First-principles data

r²SCAN+rVV10 gives an unsupported w-AlN(0001) film (P6_3mc, 7 cation layers) (2×2 cell of 33 Å², terminated by 3 OH⁻ (positive face) and 3 H⁺ (negative face), with 1 Al replaced by Lu in the middle layers) (remark: not checked against measurements) an average bond-vector distortion on doping, cation layer 7 counted from the P⁺ face of 0.01 Å.